[GGA-PBEsol] LaAu3, (0001) film, about 7 Å thick, with Cd for the outermost La: average nearest-neighbor distance ⟨d_NN⟩ = 2.857 angstrom, separation of the outermost nuclei along the surface normal = 4.384 angstrom, distance from a substituted site to the nearest host atom in the film = 2.827 angstrom
[PET-OMat-S (machine-learned potential)] oP10-B4Cr(010) surface, d_slab = 5.4 Å: surface energy per unit area = 4.03 J/m^2
[r2SCAN+D3(BJ)] GaN6Sc5 (P-3m1), Ti_Sc center (site 3 of 3), 1 of 20 replaced (remark: doubtful): substitution energy E_sub = 0.32 eV
[GGA-PBE] GeSi7 (P-43m): maximum zone-centre phonon frequency ω_max of the modelled cell = 491.4 cm^-1, enthalpy of mixing ΔH_mix with respect to pure Fd-3m germanium and Fd-3m silicon = 9.428 meV/atom
[GGA-PBEsol] half-Heusler BiCoZr(110) surface, d_slab = 4.4 Å: calculated direct band gap = 0.461 eV
[r²SCAN] H3LiMg(11-20) surface (R3c), d_slab = 9.9 Å: electron affinity χ = 2.15 eV
[LDA] GePbSn2 (P3m1): near-Fermi-level density of states (DOS, window half-width ≈ 0.2 eV) = 0.209 states/eV per atom, average v_F = 4.053 10⁵ m/s
[GGA-PBE] Bi3SbSe3Te3, two-dimensional (2D) nanosheet: electron affinity χ = 4.79 eV
[GFN1-xTB (tight binding)] HfMoS4Se4W2 (Pm) (remark: doubtful: it relaxed to a cell whose proportions differ from the given one's by over 8%): atomic volume = 18.9 Å^3/atom
[GGA-PBEsol] AlSb (P3m1), Al_Sb× center, biaxial ε_∥ = +0.8% on (0001), 36 atoms/cell: mean outward relaxation of the nearest neighbours around the defect = -0.078 angstrom, maximum change in position of a host atom = 0.096 angstrom
[GGA-PBEsol] Mg3SeTe2 (Imm2), Li_Mg center (next to 1 Se and 3 Te), 1 of 15 replaced: substitution energy E_sub = 1.20 eV
[GGA-PBEsol] HfTaC2 (P4/mmm), (110) surface, 6.8 Å film: near-Fermi-level density of states (DOS, window half-width ≈ 0.2 eV) = 0.269 states/eV per atom